Calculated properties

| Compound | Space group | Theory | Result |
|---|---|---|---|
| MoSr3O6 | C2/m, monoclinic | r2SCAN+SOC | valence spin splitting 0.00 meV; valence spin splitting coefficient α 0.00 eV Å; conduction spin splitting 0.00 meV; conduction spin splitting coefficient α 0.00 eV Å |
| C13H10O4S2 | P2_1/m, monoclinic | r2SCAN+SOC | valence spin splitting 0.00 meV; valence spin splitting coefficient α 0.00 eV Å; conduction spin splitting 0.00 meV; conduction spin splitting coefficient α 0.00 eV Å |
| Bi2O3 | P1, triclinic | r2SCAN+SOC | valence spin splitting 16 meV; valence spin splitting coefficient α 0.21 eV Å; conduction spin splitting 220 meV |
| C12H8AgN3O5 | P-1, triclinic | r2SCAN+SOC | valence spin splitting 0.00 meV; valence spin splitting coefficient α 0.00 eV Å; conduction spin splitting 0.00 meV; conduction spin splitting coefficient α 0.00 eV Å |
| PtCaTeO6 | P-31c, trigonal | r2SCAN+SOC | valence spin splitting 0.00 meV; valence spin splitting coefficient α 0.00 eV Å; conduction spin splitting 0.00 meV; conduction spin splitting coefficient α 0.00 eV Å |
| Zn2BaF6 | P-31m, trigonal | r2SCAN+SOC | valence spin splitting 0.00 meV; valence spin splitting coefficient α 0.00 eV Å; conduction spin splitting 0.00 meV; conduction spin splitting coefficient α 0.00 eV Å |
| (C6H10N2)Br2 | P-1, triclinic | r2SCAN+SOC | valence spin splitting 0.00 meV; valence spin splitting coefficient α 0.00 eV Å; conduction spin splitting 0.00 meV; conduction spin splitting coefficient α 0.00 eV Å |
| C15H13Cl4N3Zn | Imm2, orthorhombic | r2SCAN+SOC | valence spin splitting 0.00 meV; conduction spin splitting 0.00 meV |
| AuYSrTe3 | Pnma, orthorhombic | r2SCAN+SOC | valence spin splitting 0.00 meV; valence spin splitting coefficient α 0.00 eV Å; conduction spin splitting 0.00 meV; conduction spin splitting coefficient α 0.00 eV Å |
| LiNa4IO6 | C2/m, monoclinic | r2SCAN+SOC | valence spin splitting 0.00 meV; valence spin splitting coefficient α 0.00 eV Å; conduction spin splitting 0.00 meV; conduction spin splitting coefficient α 0.00 eV Å |
| Sn3PbS4 | Pm, monoclinic | r2SCAN+SOC | valence spin splitting 6 meV; conduction spin splitting 14 meV; conduction spin splitting coefficient α 0.29 eV Å |
| Ca2YW2O12As | I4_1/a, tetragonal | r2SCAN+SOC | valence spin splitting 0.00 meV; valence spin splitting coefficient α 0.00 eV Å; conduction spin splitting 0.00 meV; conduction spin splitting coefficient α 0.00 eV Å |
| CuSr2Li7N4 | Imm2, orthorhombic | r2SCAN+SOC | valence spin splitting 1 meV; conduction spin splitting 6 meV; conduction spin splitting coefficient α 0.08 eV Å |
| cubic Rb2S | - | r2SCAN+SOC | valence spin splitting 0.00 meV; valence spin splitting coefficient α 0.00 eV Å; conduction spin splitting 0.00 meV; conduction spin splitting coefficient α 0.00 eV Å |
| Cs3KPo2O6 | P-3m1 | r2SCAN+SOC | valence spin splitting 0.00 meV; valence spin splitting coefficient α 0.00 eV Å; conduction spin splitting 0.00 meV; conduction spin splitting coefficient α 0.00 eV Å |
| C22H18Cr2HgO10 | P-1, triclinic | r2SCAN+SOC | valence spin splitting 0.00 meV; valence spin splitting coefficient α 0.00 eV Å; conduction spin splitting 0.00 meV; conduction spin splitting coefficient α 0.00 eV Å |